Computed values

r2SCAN meta-GGA predicts that the (110) surface of NbRhSb (F-43m) (4.3 Å film) has an average nearest-neighbor distance of 2.507 angstrom, a slab thickness d between the centres of the outermost atoms of 2.664 angstrom and a minimum distance between any two atoms of 2.424 angstrom.

HSE06 hybrid DFT predicts that the (0 0 1) PbO surface (P2$_1$2$_1$2$_1$) (13.0 Å thick film) has an average nearest-neighbor distance of 2.186 angstrom, a slab thickness d between the centres of the outermost atoms of 10.86 angstrom and a minimum distance between any two atoms of 2.128 angstrom.

r2SCAN meta-GGA predicts that the (110) surface of SrCu3Ge2 (C2/m) (11.6 Å film) has an average nearest-neighbor distance of 2.523 angstrom, a slab thickness d between the centres of the outermost atoms of 10.87 angstrom and a minimum distance between any two atoms of 2.318 angstrom.

r2SCAN meta-GGA predicts that the (101) surface of ScTi4In5 (P4/mmm) (11.9 Å film) (remark: doubtful) has an average nearest-neighbor distance of 2.887 angstrom, a slab thickness d between the centres of the outermost atoms of 11.06 angstrom and a minimum distance between any two atoms of 2.666 angstrom.

HSE06 hybrid DFT gives the (0 1 0) TiVO$_4$ surface (P2$_1$/m) (11.0 Å thick film) an average nearest-neighbor distance of 1.741 angstrom, a slab thickness d between the centres of the outermost atoms of 9.803 angstrom and a minimum distance between any two atoms of 1.650 angstrom.

DFT (PBEsol) gives the (11-20) surface of Nb2CuCS2 (P3m1) (6.6 Å film) an average nearest-neighbor distance of 2.181 angstrom, a slab thickness d between the centres of the outermost atoms of 5.849 angstrom and a minimum distance between any two atoms of 2.089 angstrom.

r2SCAN meta-GGA predicts that the (0 1 0) CuMnBiSe$_3$ surface (P2$_1$/m) (3.9 Å thick film) (remark: not the ground state) has an average nearest-neighbor distance of 2.486 angstrom, a slab thickness d between the centres of the outermost atoms of 3.069 angstrom and a minimum distance between any two atoms of 2.359 angstrom.

r2SCAN meta-GGA predicts that the (11$\bar{2}$0) ordered Hf$_{0.5}$Zr$_{0.5}$Sb$_{0.5}$As$_{0.5}$ surface (P$\bar{3}$m1) (7.7 Å thick film) has an average nearest-neighbor distance of 2.671 angstrom, a slab thickness d between the centres of the outermost atoms of 6.341 angstrom and a minimum distance between any two atoms of 2.567 angstrom.